SiO2 (space group #15), +1.6% uniaxial strain along [001], other dimensions held; GGA-PBEsol; electron effective mass m* 0.55 m₀; vs measured: SiO2 (amorphous): electron mass 0.5 m_e (film, tunnelling effective mass, thermally grown thin oxide, Fowler-Nordheim tunnelling)
CdZn3S4 (space group #156); Stillinger-Weber (force field); mean atomic volume 21.0 Å^3/atom
HfZr5O6 (space group #174), on the lattice of HfTi5O6; GGA-PBEsol; calculated electronic band gap 0.00 eV
Ir2Ni2SiGe3 (space group #6), at 8 GPa; GGA-PBEsol (remark: doubtful: the k-mesh, or the interpolation on it, may be too coarse); near-Fermi-level density of states (DOS, window half-width ≈ 0.2 eV) 0.338 states/eV per atom